First-principles data

Crystal & Symmetry & System & Functional & Remark & Result \\
\hline
amorphous InZnO_x (In/Zn = 1/3) & - & O atom (bonded to 1 In and 3 Zn; 3.48 Å from the defect) at an O vacancy with one H 3.0 Å away (charge -1; as H on metal; the missing O was bonded to 1 In and 3 Zn; the metals nearest to the vacant site are Zn at 1.4 Å, Zn at 1.5 Å, In at 2.1 Å, Zn at 2.5 Å and Zn at 3.2 Å) & r2SCAN & such values missed their lab check; a learned potential made the glass; it may ionize in a larger cell; metals trap two of the electrons, and in HSE06 such forms are almost never as stable as charge +1 & C_Q(¹⁷O) -2.42 MHz; electric-field-gradient (EFG) asymmetry η 0.86 \\
amorphous GaZnO_x (Ga/Zn = 1/1) & - & O atom (bonded to 1 Ga and 2 Zn; 2.73 Å from the defect) at an O vacancy (charge 0; the missing O was bonded to 2 Ga and 1 Zn; nearest metals Ga at 1.4 Å, Zn at 1.8 Å, Ga at 2.0 Å, Zn at 3.1 Å and Zn at 3.2 Å) & HSE06 on r²SCAN geometries & such values missed their lab check; a learned potential made the glass & C_Q(¹⁷O) 5.55 MHz \\
O vacancy close to the o-Hf0.5Zr0.5O2(100)/a-Al2O3 heterointerface & - & 1.9 Å into the amorphous Al2O3 from interface 2, at a site bonded to 3 Al, Fermi level at the VBM of orthorhombic Hf0.5Zr0.5O2, against O2 molecules & HISS & one site in one model; a lower structure may be missing; not checked against measurements & defect formation energy in charge state +2 -2.08 eV \\
C dangling bond with three Si back-bonds and added SH near the SiO2 interface on the polar faces of 4H-SiC & - & 1.0 Å into the 4H-SiC from interface 2, the C face, (000-1), of 4H-SiC against SiO2 & r2SCAN & one site in one model; its depth differs with its charge; this method missed its lab check & S–H interatomic distance, q = 0 1.340 angstrom; ν̃_harm(S-H), charge state 0 2635 cm⁻¹; anharmonic ν̃(S–H) stretch, charge state 0 2514 cm⁻¹; harmonic vibrational frequency of the S-D stretch, charge 0 1892 cm⁻¹; anharmonic S-D stretching frequency, charge state 0 1830 cm⁻¹ \\
magnesium oxide (MgO) & - & Mg-site vacancy (VMg), net spin 2 μB at charge 0 and 1 μB at charge -1 & HISS + one-dimensional multiphonon theory with HSE06 coupling & the carrier changes its orbital on the way; from an extrapolated curve; near or past the s-wave limit, so it only shows fast capture; such values missed their lab check badly, and real capture can be far faster & direct nonradiative multiphonon hole capture cross section at T = 300 K, initial charge state -1 3.7e-13 cm² \\
Cl adatom on Al/Ni-terminated NiAl(110) with 3.2 CH3CH(CH2)CH3 per nm² preadsorbed & - & 0.94 nm² cell & RPBE//rev-vdW-DF2 & the same calculation in rev-vdW-DF2 missed its lab check on clean surfaces & adsorption energy E_ads (negative = bound) -2.81 eV; weakening of adsorption relative to the clean surface (positive if weaker) -0.03 eV \\
SiO2(101) (α-cristobalite) with a trimethylsilyl (TMS) coverage of 2.4 nm⁻², bound through O, and an OH coverage of 2.4 nm⁻² & - & etch step (*O)Si(CH3)3 + HF(g) + H2O(g) → *OH + H2O(g) + SiF(CH3)3(g) (HF breaking the last Si-O back bond, with H2O as the proton's relay), 1.63 nm² cell & r²SCAN+rVV10 & - & ZPE correction to E_a (from the adsorbed state) -0.01 eV; ΔZPE of the transition state relative to the separated reactants 0.18 eV; ZPE correction to the co-adsorption energy of the two molecules in the pre-reaction state 0.19 eV; zero-point vibrational energy correction to the overall reaction energy, separated reactants to separated products 0.02 eV \\
amorphous In-Zn oxide (In:Zn = 2:1) & - & O atom (bonded to 3 In and 1 Zn; 2.84 Å from the defect) at two interstitial H from a split H2 (charge 0; as one H on metal and a hydroxyl; the metals nearest to either H are Zn at 1.6 Å, Zn at 1.7 Å, In at 2.6 Å, Zn at 2.6 Å and In at 2.6 Å) & LAK on r²SCAN geometries & such values missed their lab check; a learned potential made the glass & C_Q(¹⁷O) -3.16 MHz \\
monoclinic HfO2 & P21/c & In on Hf's site next to interstitial Li, charge +1, spin 1/2, about C1 symmetry, nucleus: O with 2 Hf at 2.06 to 2.13 Å, 1 Li at 2.13 Å and 1 In at 2.15 Å, 4.95 Å from the atom with the most spin & HSE06 & the sign means little, as η is near 1 & ¹⁷O NQCC -2.33 MHz; EFG asymmetry (V_xx − V_yy)/V_zz 0.98 \\
amorphous Al2O3 on amorphous InGaZn4O7 & - & O atom (bonded to 3 Al at 1.73 to 1.89 Å; 3.0 Å from the defect's centre; 3.8 Å into the amorphous Al2O3 from the interface) at an O vacancy with 2 N in place of 2 O beside it (charge +3; spin moment 1 μB; 0.8 Å into the amorphous Al2O3 from the interface) in a stack & r²SCAN ΔSCF on HSE06 geometries & atoms' shifts narrowly missed their lab check; one small model of the interface; the mean of any spin-split line; includes a wider rearrangement of the stack; atoms move off their sites & ΔE_B(O 1s) referenced to the average line position inside the a-Al2O3 layer without the defect 0.54 eV \\
reactant complex of the gas-phase abstraction Ir(Me-amd)(CO)2 + O → Ir(CH3NC(CH2)NCH3)(CO)2 + OH & - & triplet; Me-amd: N,N'-dimethylacetamidinate & r²SCAN-D4//ωB97X-D3(BJ) & not checked against measurements & ΔH(298 K) relative to separated reactants -145.7 kJ mol⁻¹ \\
the aqueous cleavage of the Ge-Si bond of Ge(SiH3)(OH)2-SiH3 (a cluster model of SiGe) by HF & - & 1 further explicit water, etchant at 1 mol/L, direct path with no adduct & PBE0-D3(BJ)/SMD//B3LYP-D4 & this method missed its lab check & Gibbs energy change ΔG for forming the prereaction complex from the separated reactants at 25 °C 13.7 kJ mol⁻¹; ΔG‡ relative to separated reactants (Ge-F forming, Ge-Si breaking, H transfer, 25 °C) 186.9 kJ mol⁻¹; Gibbs free energy of the product complex relative to the separated reactants at 25 °C -9.7 kJ mol⁻¹ \\
CH3CH2CHC(ads) → CH3CHCHC(ads) + H(ads) on Al-terminated Ni2Al3(10-11) & - & - & harmonic transition-state theory on r²SCAN+rVV10//rev-vdW-DF2 & the same calculation in rev-vdW-DF2 missed its lab check on barriers & decadic logarithm of the forward rate coefficient in s⁻¹ at 200 °C 3.2; decadic logarithm of the forward rate coefficient in s⁻¹ at 300 °C 4.9; decadic logarithm of the forward rate coefficient in s⁻¹ at 400 °C 6.1; base-10 logarithm of the per-site reverse rate constant in s⁻¹ at 300 °C and unit coverages 3.2 \\
gas-phase reaction Si(CH3)3(NHSi(CH3)3) + Si(NH2)(OSiH3)3 → Si(CH3)3(NH2) + Si(CH3)3(NHSi(OSiH3)3) & - & second reactant: a molecular model of an amino group on oxide; surface modeled: silicon oxynitride & transition-state theory with Eckart tunneling on PBE0-D3(BJ)//ωB97X-D3(BJ) & not checked against measurements & log₁₀[k_∞(100 °C)/(cm³ molec⁻¹ s⁻¹)] -33.2; log₁₀[k_∞(200 °C)/(cm³ molec⁻¹ s⁻¹)] -30.4; log₁₀[k_∞(300 °C)/(cm³ molec⁻¹ s⁻¹)] -28.6; log₁₀[k_∞(400 °C)/(cm³ molec⁻¹ s⁻¹)] -27.3 \\
IrCl(CO)3(ads) → Ir(CO)3(ads) + Cl(ads) on Ir(111) at a Si precoverage of 7.8 nm⁻² & - & 1.03 nm² cell & harmonic transition-state theory on RPBE//rev-vdW-DF2 & the surface itself rearranges; may be too fast, as any rise to the separated fragments isn't counted & log10 of the reactive sticking probability at 300 °C 0.0 \\
amorphous InGaZnO_x (In/Ga/Zn molar ratio 1/3/2) & - & In atom (bonded to 5 O at 2.04 to 2.17 Å), defect-free, quenched sample 6 & r²SCAN with semicore states & such values missed their lab check, which had only other elements; a learned potential made the glass & ¹¹⁵In quadrupole coupling C_Q (eQV_zz/h) 313 MHz \\
tetragonal (P42/nmc) Hf0.5Zr0.5O2 with C on 3.12% of the anion sites and compensating vacancies on 3.12% of the O sites & - & stress-free, one quasi-random Hf16Zr16C2O60 cell & PBEsol & not checked against measurements & pseudocubic short-axis length 5.073 angstrom; intermediate pseudo-cubic cell parameter 5.077 angstrom; max(a_pc, b_pc, c_pc) 5.129 angstrom \\
ScF3(100) (5-fold-coordinated site) & - & ligand transfer F* + Al(CH3)3 → CH3* + AlF(CH3)2, which hands CH3 to a top Sc atom (originally bonded to 5 F; already with 1 CH3 in place of as many F), 1.62 nm² cell & ωB97M-V//r²SCAN+rVV10 & r2SCAN+rVV10 missed its lab check on barriers; a higher saddle may lie on the way; a lower path may exist; the barrier may be largely the molecule's release from another site; the saddle may be that of another motion & energy barrier from the adsorbed state 1.45 eV; transition-state energy relative to the separated reactants -0.42 eV; reverse barrier from the adsorbed products 0.34 eV; maximum energy climb along the path through desorption, from any state to a later one 3.29 eV \\
arsenic replacing one titanium atom 1.3 Å below the silicon-terminated (021) face of C49-TiSi2 & - & axes a < c < b, As relaxes off the site & RPBE on rescaled rev-vdW-DF2 geometries & the same calculation in rev-vdW-DF2 missed its lab check on pure metals; the real surface would probably be partly covered by its own adatoms; metastable, as the impurity lies lower away from the site & substitution energy E_sub with AsH3 gas minus 3/2 H2 as the As reservoir and solid Ti as the Ti reservoir 1.95 eV \\
hydroxylated monoclinic ZrO2(-111), with 4.5 bridging OH per nm² & - & surface O atom (bonded to H and Zr, and to Zr of the adsorbate; 0.4 Å above the adsorbate-free surface's top heavy atom) beside the adsorbed product of the step O-H* + ZrBr4 → O-ZrBr3* + HBr, coverage 0.75 per nm² & r²SCAN ΔSCF on r²SCAN+rVV10 geometries & its lab check passed, but had no case like this; the product may have lower forms & BE(O 1s) relative to E_vac of the surface prior to adsorption (single-line experimental calibration) 536.33 eV; binding energy offset of the oxygen 1s photoemission peak from the substrate's own peak 1.67 eV; initial-state contribution to the substrate-referenced oxygen 1s binding-energy shift 0.79 eV; relaxation contribution to the O 1s chemical shift with respect to the substrate peak 0.88 eV \\
ligand-exchange pathway from SnCl2 + In(CH3)3 to Sn(CH3)Cl + In(CH3)2Cl in the gas phase & - & - & collision-limit rate theory on PBE0-D3(BJ)//ωB97X-D3(BJ) & not checked against measurements; no saddle was found, and the real rate may be far lower & log10 of an upper limit on the rate constant (cm³ molecule⁻¹ s⁻¹) at 100 °C in the high-pressure limit -9.7; log10 of an upper limit on the rate constant (cm³ molecule⁻¹ s⁻¹) at 200 °C in the high-pressure limit -9.7; log10 of an upper limit on the rate constant (cm³ molecule⁻¹ s⁻¹) at 300 °C in the high-pressure limit -9.7; log10 of an upper limit on the rate constant (cm³ molecule⁻¹ s⁻¹) at 400 °C in the high-pressure limit -9.6 \\
a-HfO2/a-InGaZnO4 stack & - & O atom (bonded to 1 H at 0.99 Å, 1 Zn at 1.99 Å and 1 In at 2.02 Å; bonded to the added H; 2.1 Å into the amorphous InGaZnO4 from the interface) at Si on Ga's site with added H (charge +2; 2.6 Å into the amorphous InGaZnO4 from the interface) in a stack & HSE06 & one small model of the interface; includes a wider rearrangement of the stack & oxygen partial atomic charge (IAO scheme, ground state) -0.96 e \\
amorphous GaZnO_x (Ga/Zn = 1/2) & - & Ga atom (with a share of the trapped electrons; neighbours O at 1.89, 1.91 and 1.99 Å; nearest metal Zn at 2.37 Å; 4.7 Å from the defect) at interstitial H (charge -1; as a hydroxyl; nearest metals Zn at 2.4 Å, Zn at 2.5 Å, Zn at 2.6 Å, Zn at 2.6 Å and Ga at 3.2 Å) & r²SCAN ΔSCF & not checked against measurements; a learned potential made the glass; metals trap two of the electrons, and in HSE06 such forms are almost never as stable as charge +1; includes a lasting rearrangement of the glass; without the cell's charged background, about 0.2 eV higher per unit of positive charge & core-electron binding energy shift ΔCEBE of Ga 2p from the Ga mean in the defect-free film -0.81 eV \\
O dangling bond (backed by one Si) near the interface of SiO2 on pseudomorphically strained Si0.5Ge0.5(001) lattice-matched to Si & - & 5.3 Å into the amorphous SiO2 from interface 1, total charge 0, reaction: O-H + H′2 → O-H′ + HH′ & RPBE & one path at one site in one model; the reactants have a lower arrangement; the products have a lower arrangement; the same calculation in HSE06 missed its lab check & reaction energy -0.18 eV \\
amorphous In-Ga-Zn oxide (In:Ga:Zn = 3:1:1) & - & H atom (neighbours Zn at 1.63 Å (which has 3 O), Ga at 1.79 Å (4 O); nearest O at 2.47 and 2.49 Å) at interstitial H (charge -1; as H on metal; nearest metals Zn at 1.6 Å, Ga at 1.8 Å, In at 3.1 Å, In at 3.3 Å and In at 3.3 Å) & LAK on r²SCAN geometries & such values missed their lab check, which had only other elements; a learned potential made the glass; usually not the lowest form at this charge & nuclear quadrupole coupling constant C_Q of ²H 0.068 MHz; electric-field-gradient (EFG) asymmetry η 0.31 \\
aqueous equilibrium [Cu(C2H3O2)2]⁻ + C2H3O2⁻ ⇌ [Cu(C2H3O2)3]²⁻ & - & ligand, in any protonation state: acetate & ωB97M-V/SMD//B3LYP-D4 with 12 explicit outer waters & this method missed its lab check; the method's mean absolute error on like measurements is 2.5 log units & log10 K_assoc at T = 25 °C 0.4; standard reaction Gibbs energy at 25 °C -2.0 kJ mol⁻¹ \\
β-Ga2O3 (C2/m) with V on 8.33% of the Ga sites (3.2×10²¹ cm⁻³) & - & periodic array of neutral dopants, site beside 6 O, at the undoped r2SCAN lattice, no spin-orbit coupling & HSE06 on r²SCAN geometries & not checked against measurements & theoretical majority-channel V d gap-level centroid, E − E_VBM 1.54 eV; theoretical majority-spin in-gap V d level, bottom relative to E_VBM 1.33 eV; theoretical E_top of the majority-spin V d gap level − E_VBM 1.73 eV; occupancy of the majority-spin in-gap V d level 100 %; localisation on the V atom of the majority-spin in-gap V d band 81 % \\
amorphous InGaZnO_x (In/Ga/Zn molar ratio 1/3/6) & - & Zn atom (with a share of the trapped electrons; neighbours O at 1.92, 2.01 and 2.16 Å; nearest metal Zn at 2.43 Å; 1.52 Å from the defect) at an O vacancy (charge 0; the missing O was bonded to 1 Ga and 3 Zn; nearest metals Zn at 1.5 Å, Ga at 2.2 Å, Zn at 2.4 Å, Zn at 2.6 Å and Ga at 3.1 Å) & r2SCAN & a learned potential made the glass; it may ionize in a larger cell & defect-induced increase in the s-electron population of the atom's sphere 0.10 \\
aluminum nitride (AlN) & - & Na at the Al position (NaAl), charge 0, spin 1, about Cs symmetry, nucleus: N with 3 Al at 1.88 to 1.91 Å and 1 Na at 2.21 Å, with the most spin, mean of 2 alike & r²SCAN on HSE06 geometries & in a test radical the isotropic part was over 25% off the all-electron value & ¹⁴N isotropic hyperfine coupling constant 20.0 MHz; nitrogen-14 anisotropic hyperfine parameter (A∥ − a)/2 16.8 MHz \\
Ge(111), with one H on each top Ge atom & - & etch step (*Ge)2GeBr2 + HBr(g) → (*Ge)GeBr3 + *GeH (HBr breaking the Ge-Ge back bond; once the site has reacted with 1 HBr), 1.25 nm² cell & r²SCAN+rVV10 & - & product Ge-Br bond length (new bond) 2.36 angstrom; product Ge-H bond length (new bond) 1.53 angstrom \\
amorphous GaZnO_x (Ga/Zn = 2/1) & - & O atom (neighbours Ga at 1.84 Å (which has 4 O), Ga at 1.88 Å (3 O), Zn at 1.94 Å (4 O); 2.94 Å from the defect) at an O vacancy (charge 0; the missing O was bonded to 3 Ga; nearest metals Ga at 1.4 Å, Ga at 1.9 Å, Ga at 2.7 Å, Zn at 3.2 Å and Ga at 3.5 Å) & r2SCAN & such values missed their lab check; a learned potential made the glass & C_Q(¹⁷O) 4.73 MHz; electric-field-gradient (EFG) asymmetry η 0.33 \\
V_Ge near the interface of HfO2-capped SiO2 on Si0.75Ge0.25(001) strained to Si & - & 4.5 Å into the Si0.75Ge0.25 from interface 4, the lower (001) face of Si0.75Ge0.25 against SiO2, at a site bonded to 1 Ge + 3 Si & HSE06 & one site in one model; this method missed its lab check & a_iso (29Si, atom with the most spin, q = -1) -558.3 MHz \\